DFT results

| formula | symmetry | theory | shear modulus [GPa] | Young's modulus [GPa] |
|---|---|---|---|---|
| Cs2Sn2Se5 | C2/c | r2SCAN+rVV10 | 12 | 31 |